First-principles data

We ran r2SCAN+rVV10 on rescaled PBEsol geometries on the open [11-2] step on the (111) surface of Ni (space group Fm-3m, cubic) (not reconstructed, height of one monolayer) (remark: not checked against measurements; fitted to a few narrow terraces) and found that its inverse-square step repulsion constant A (A/w² contribution to the step energy per length at separation w) is 111 meV Å.